r2SCAN+rVV10//rev-vdW-DF2 gives transfer of one I atom from adsorbed cyclo[CH(SiI₂)CHCHCHCH] to the surface, giving cyclo[CH(SiI)CHCHCHCH]*, on the silicon-terminated (111) facet of NiSi₂ (remark: not checked against measurements) a surface reaction energy ΔE, each adsorbate in its own cell of -0.03 eV.
optB88-vdW//rev-vdW-DF2 predicts that surface decomposition of SiFI* to SiI* + F* on the Si termination of TaSi₂(101̄2) (remark: not checked against measurements) has a surface reaction energy ΔE, each adsorbate in its own cell of -0.35 eV.
RPBE//rev-vdW-DF2 predicts that the Langmuir–Hinshelwood step HCOOH* + F* → HCOO* + HF* on the (110) surface of Mo precovered with 10.7 F per nm² (surface cell area 1.12 nm²) (remark: not checked against measurements; the layer rearranges into a higher form than its reference, and a lower one may exist; an adsorbed state may be short-lived; the layer has a lower arrangement that the search missed) has a surface reaction energy ΔE, each adsorbate in its own cell of 0.17 eV.
optB88-vdW//rev-vdW-DF2 predicts that CH₃CHCH(ads) → CH₃CCH(ads) + H(ads) on Al₃Sc(111) with mixed Al/Sc termination (remark: not checked against measurements) has a surface reaction energy ΔE, each adsorbate in its own cell of -0.33 eV.
rev-vdW-DF2 gives the reaction SiClN(CH3)2* → SiN(CH3)2* + Cl* on Ni/Si-terminated NiSi(111) (remark: not checked against measurements; the surface itself rearranges) a surface reaction energy ΔE, each adsorbate in its own cell of -0.33 eV.
RPBE//rev-vdW-DF2 gives the reaction cyclo[CCHCHCHCH]* → CHCHCHCHC* on Si-terminated ZrSi2(021) (axes c < a < b) (remark: not checked against measurements) a surface reaction energy ΔE, each adsorbate in its own cell of 0.28 eV.
optB88-vdW//rev-vdW-DF2 gives the reaction CH3C(CH)CH3* → CH3C(C)CH3* + H* on Ru(10-15) (remark: not checked against measurements) a surface reaction energy ΔE, each adsorbate in its own cell of -0.40 eV.
ωB97M-V//r2SCAN+rVV10 gives the reaction O-H* + Ru(C6H6)(chd) → O-Ru(C6H6)(chd·H)* (Ru(C6H6)(chd) = (benzene)(1,3-cyclohexadiene)ruthenium) at a full inhibitor layer of bis(dimethylamino)dimethylsilane (bound by SiMe2(NMe2)2 + H* → SiC4H12N* + C2H7N; 2.1 per nm²), less one molecule per cell, on a-SiO₂ (4.1 OH/nm²) (1.45 nm² supercell) (remark: not checked against measurements; one patch of a glass that a learned potential made; the reference layer relaxed to a lower form; the slab has a lower form) a reaction energy to the adsorbed products, relative to the separated reactants of -0.50 eV.
optB88-vdW//rev-vdW-DF2 gives the reaction Rh(acac)(CO)2* + O* → Rh(CO)2* + CH3C(O)2CHC(CH3)O* on Rh(211) (acac: acetylacetonate) (remark: this method puts whole depositions too far uphill) a surface reaction energy ΔE, each adsorbate in its own cell of 0.67 eV.
rev-vdW-DF2//r2SCAN+rVV10 predicts that the reaction Si-H* + SiHCl3 → Si-SiHCl2* + HCl on Si(100)-(2×1), with one H on each dimer atom (1.18 nm² cell) (remark: not checked against measurements) has a reaction energy to the adsorbed products, relative to the separated reactants of 0.37 eV, a reaction energy from the separated reactants to the separated products of 0.50 eV and an energy cost of desorbing the volatile by-product of 0.13 eV.
r2SCAN+rVV10 gives the reaction N-H* + Si3H8 → N-SiH(SiH3)2* + H2 on amorphous Si3N4 with 4.3 NH2 and 4.3 NH per nm² (1.16 nm² cell) (remark: not checked against measurements; its edge-sharing tetrahedra may be unusually reactive; one patch of a glass that a learned potential made; the slab has a lower form) a reaction energy to the adsorbed products, relative to the separated reactants of -0.70 eV, a reaction energy from the separated reactants to the separated products of -0.62 eV and an energy cost of desorbing the volatile by-product of 0.08 eV.
r2SCAN+rVV10 gives the reaction O-H* + AlMe2(OiPr) → O-AlMe2* + iPrOH (AlMe2(OiPr) = isopropoxodimethylaluminium) on a-HfO₂ (6.7 OH/nm²) (1.19 nm² supercell) (remark: not checked against measurements; one patch of a glass that a learned potential made) a reaction energy to the adsorbed products, relative to the separated reactants of -2.29 eV, a reaction energy from the separated reactants to the separated products of -1.69 eV and an energy cost of desorbing the volatile by-product of 0.60 eV.
RPBE//rev-vdW-DF2 gives the reaction CH2CCHC(CH2)O* → CH2CCHCCH2* + O* on Si-terminated PtSi(011) (axes b < a < c) (remark: not checked against measurements; the surface itself rearranges) a surface reaction energy ΔE, each adsorbate in its own cell of 0.57 eV.
r2SCAN+rVV10//rev-vdW-DF2 gives the surface reaction cyclo[C(CH₃)N(CH₃)SiHN(CH₃)](ads) → cyclo[C(CH₃)N(CH₃)SiN(CH₃)](ads) + H(ads) on Co(0001) (remark: not checked against measurements) a surface reaction energy ΔE, each adsorbate in its own cell of -0.28 eV.
r2SCAN+rVV10//rev-vdW-DF2 gives the reaction SiBr2Cl* → SiBr2* + Cl* on Si-terminated tetragonal WSi2(112) (remark: not checked against measurements) a surface reaction energy ΔE, each adsorbate in its own cell of -0.52 eV.
rev-vdW-DF2 predicts that the reaction Ti(CH3)Cl3* + AlH3* → Ti(CH3)Cl2* + AlH3Cl* on Al-terminated γ-TiAl(110) (remark: this method puts whole depositions too far uphill; a bond is so stretched that an adsorbate may be little more than its pieces) has a surface reaction energy ΔE, each adsorbate in its own cell of -0.12 eV.